| Compound | Space group | System | Functional | Result |
|---|---|---|---|---|
| ferroelectric LiNbO3 | R3c | +0.75% biaxial strain in the (0001) plane | RPBE | directionally averaged hole effective mass (harmonic mean) 2.268 m_0; energy difference ΔE with respect to the unstrained lattice 0.546 meV per atom; mean in-plane stress (negative in compression) 1.351 GPa |
| Cr2Ga | I4/mmm | - | GGA-PBEsol | K_0 211 GPa |
| CoNi2B3 | Amm2 | - | BLYP | formation enthalpy -0.19 eV per atom |
| AuIn3 | P4/mmm | - | GGA-PBE | K_0 38 GPa |